Computed values

When gallium antimonide is calculated with PBE+D3, the computed energy gap between occupied and unoccupied states is 0.000 eV. We ran PBE+D4 on the (110) surface of fluorite-type Al2Cu (Fm-3m) (12.2 Å film) and found that its vacuum work function is 4.52 eV. When the (10-10) surface of Ge3Si (P63mc) (10.3 Å film, hydrogen-capped) is calculated with LDA, the ionisation energy is 4.47 eV. When an ultrathin sheet of W<sub>2</sub>Nb<sub>2</sub>Te<sub>3</sub>Se<sub>5</sub> is calculated with PBEsol, the mixing enthalpy ΔH<sub>mix</sub> with respect to NbWSe<sub>4</sub> and NbWTe<sub>4</sub> in the same 2D structure is 6.327 meV per atom. When SnGeSi2O8 (Immm) is calculated with r²SCAN, the crystallographic density D<sub>x</sub> is 5.627 g/cc, the mean NN distance is 1.821 Å, the a-axis lattice constant is 5.736 Å, the cell length b is 6.135 Å, the unit-cell parameter c is 6.298 Å and the average nearest-neighbor distance around Ge (CN = 6) is 1.908 Å. When neutral Te<sub>Hg</sub> (site 1 of 2) in Hg<sub>3</sub>Cd<sub>2</sub>ZnS<sub>3</sub>Te<sub>3</sub> (Cm) (periodic cell with 36 atoms) is calculated with r²SCAN, the computed energy gap between occupied and unoccupied states is 0.160 eV. When a (010)-oriented Fe<sub>4</sub>ZrBaP<sub>4</sub> surface (C2/m) (5.7 Å slab) is calculated with PBE (remark: doubtful), the vacuum work function is 3.50 eV. When the (100) surface of NaAlGe (P4/nmm) (4.2 Å film) is calculated with PBE, the EA is 3.05 eV.